Computed values

| Compound | Symmetry | Theory | Result |
|---|---|---|---|
| ZrMnSb2 | No. 164 | r²SCAN | computed electronic band gap 0.00 eV |
| NH4(H2O2)F | No. 62 | r²SCAN+rVV10 | 2p orbital population per N atom (occupied states) 4.2; VBM-referenced center of mass of the occupied N 2p partial DOS -7.01 eV; 1s orbital population per H atom (occupied states) 0.4; VBM-referenced center of mass of the occupied H 1s partial DOS -7.14 eV; 2p orbital population per O atom (occupied states) 4.5; VBM-referenced center of mass of the occupied O 2p partial DOS -3.86 eV |
| CsRbHCl | No. 160 | r²SCAN+rVV10 | splitting of the top two valence bands 2.10 eV |
| Ra2LuNbO6 | No. 225 | HSE06 | computed smallest direct gap 4.54 eV; bandgap calculated with spin–orbit coupling (SOC) 4.46 eV; computed Eg^dir (with SOC) 4.52 eV |
| Hf3Ni2Zn | P4/mmm | r²SCAN | Re εr at 633 nm wavelength -2.5; imaginary dielectric function ε2(633 nm) 16 |
| LaCu9Zn3 | C2/m | r²SCAN | bare Drude plasma energy 4.76 eV; minimum unscreened plasma energy over polarizations 3.98 eV; lowest plasmon energy 12.16 eV; LSPR quality factor −ε′/ε″ (λ = 633 nm) 1.2; solar energy absorption of an opaque layer 28 %; visible transmittance T_vis at a film thickness of 10 nm 33 % |
| TlSrFe2Br8 | No. 1 | r²SCAN+U+rVV10 | spin splitting between the valence band edges 0.58 eV; CBM offset between the two spin channels 1.94 eV |
| Ca4Cu2Al3 | No. 12 | r²SCAN | mean atoms-in-molecules (AIM) charge on Ca 1.22 e; mean atoms-in-molecules (AIM) charge on Cu -1.86 e; mean atoms-in-molecules (AIM) charge on Al -0.39 e |